Crystal; Space group; Method; Result; experimental value
WCo3; Pm-3m; r2SCAN meta-GGA; "density of states at the Fermi level with spin-orbit coupling 0.33 per eV per atom; cohesive energy per atom with spin-orbit coupling (SOC) 5.22 eV/atom"; -
Ge4 Ir3 Ru1 Y2; P-4m2; r2SCAN meta-GGA; density of states at the Fermi level with spin-orbit coupling 0.42 per eV per atom; -
Ti2Ta4C3P3; C2/c; r2SCAN meta-GGA; "density of states at the Fermi level with spin-orbit coupling 0.23 per eV per atom; cohesive energy per atom with spin-orbit coupling (SOC) 7.03 eV/atom"; -
Fe3 Ir1 P2; Pmc21; r2SCAN meta-GGA; "density of states at the Fermi level with spin-orbit coupling 0.22 per eV per atom; cohesive energy per atom with spin-orbit coupling (SOC) 4.79 eV/atom"; -
Ta3Nb2Au2; P-1; r2SCAN meta-GGA; density of states at the Fermi level with spin-orbit coupling 0.76 per eV per atom; -
Fe2 Pt1 Ta1; I-4m2; r2SCAN meta-GGA; "density of states at the Fermi level with spin-orbit coupling 0.64 per eV per atom; cohesive energy per atom with spin-orbit coupling (SOC) 5.76 eV/atom"; -
Bi1 La1 Y1; P4/nmm; r²SCAN+rVV10; density of states at the Fermi level with spin-orbit coupling 0.74 per eV per atom; -
Cd2 Cl8 Na1 Pb1; P2/m; r²SCAN+rVV10; density of states at the Fermi level with spin-orbit coupling 0.26 per eV per atom; -
Cl1 Cu6 O8 Tl1; Fm-3m; r2SCAN meta-GGA; density of states at the Fermi level with spin-orbit coupling 0.15 per eV per atom; -
As1 Au1 Sb2; Cm; r2SCAN meta-GGA; density of states at the Fermi level with spin-orbit coupling 0.33 per eV per atom; -
MgTaNi4; F-43m; r2SCAN meta-GGA; "density of states at the Fermi level with spin-orbit coupling 0.88 per eV per atom; cohesive energy per atom with spin-orbit coupling (SOC) 4.78 eV/atom"; -
Al2 Co2 Ir1 Mn2 Pt1; P-4m2; r2SCAN meta-GGA; "density of states at the Fermi level with spin-orbit coupling 0.30 per eV per atom; cohesive energy per atom with spin-orbit coupling (SOC) 4.95 eV/atom"; -
Co1 Nb1 Pt2; P4/mmm; r2SCAN meta-GGA; "density of states at the Fermi level with spin-orbit coupling 0.50 per eV per atom; cohesive energy per atom with spin-orbit coupling (SOC) 5.78 eV/atom"; -
Pd4AuBi; C2/m; r2SCAN meta-GGA; density of states at the Fermi level with spin-orbit coupling 0.45 per eV per atom; -
Pt1 Sc1 Sn1; P-62m; r2SCAN meta-GGA; density of states at the Fermi level with spin-orbit coupling 0.31 per eV per atom; -
Au1 Ti1 V1; P4/nmm; r2SCAN meta-GGA; density of states at the Fermi level with spin-orbit coupling 1.04 per eV per atom; -
Al1 Ir2 Mn1; P4/mmm; r2SCAN meta-GGA; "density of states at the Fermi level with spin-orbit coupling 0.36 per eV per atom; cohesive energy per atom with spin-orbit coupling (SOC) 5.62 eV/atom"; -
Ca1 Na1 Sn1 Tl1; F-43m; r2SCAN meta-GGA; density of states at the Fermi level with spin-orbit coupling 0.03 per eV per atom; -
B10 Ir1 Sr2; Pbam; r2SCAN meta-GGA; density of states at the Fermi level with spin-orbit coupling 0.18 per eV per atom; -
Au3Ge2Sb2; C2/m; r2SCAN meta-GGA; density of states at the Fermi level with spin-orbit coupling 0.33 per eV per atom; -
Nb2 Pd3 Pt4; C2/m; r2SCAN meta-GGA; density of states at the Fermi level with spin-orbit coupling 0.56 per eV per atom; -
Pt1 Rh7 Ru4; P-1; r2SCAN meta-GGA; "density of states at the Fermi level with spin-orbit coupling 1.14 per eV per atom; cohesive energy per atom with spin-orbit coupling (SOC) 5.51 eV/atom"; -
Dy1 Ir1 Si1; Pnma; r2SCAN meta-GGA; density of states at the Fermi level with spin-orbit coupling 0.34 per eV per atom; -
Ti4Cu3Au; P4mm; r2SCAN meta-GGA; density of states at the Fermi level with spin-orbit coupling 0.53 per eV per atom; -
Cr1 Ta1 Te4; C2/m; r²SCAN+rVV10; density of states at the Fermi level with spin-orbit coupling 0.17 per eV per atom; -
Fe1 Hf2 Zr6; P-62m; r2SCAN meta-GGA; "density of states at the Fermi level with spin-orbit coupling 1.21 per eV per atom; cohesive energy per atom with spin-orbit coupling (SOC) 5.54 eV/atom"; -
Au1 In1 Zn1; F-43m; r2SCAN meta-GGA; density of states at the Fermi level with spin-orbit coupling 0.34 per eV per atom; -
I8 K3 Mn2; R-3m; r²SCAN+U+rVV10; density of states at the Fermi level with spin-orbit coupling 0.42 per eV per atom; -
Co3 O8 Te1; R-3m; r²SCAN+U; density of states at the Fermi level with spin-orbit coupling 0.05 per eV per atom; -
hafnium metal; R-3m; r2SCAN meta-GGA; "density of states at the Fermi level with spin-orbit coupling 0.87 per eV per atom; cohesive energy per atom with spin-orbit coupling (SOC) 5.99 eV/atom"; Hf (P63/mmc): cohesive energy 619 kJ/mol (atomisation enthalpy)
La8 P3 S1 Te3; R-3m; r²SCAN+rVV10; density of states at the Fermi level with spin-orbit coupling 0.47 per eV per atom; -
NbIrIn; P-62m; r2SCAN meta-GGA; density of states at the Fermi level with spin-orbit coupling 0.42 per eV per atom; -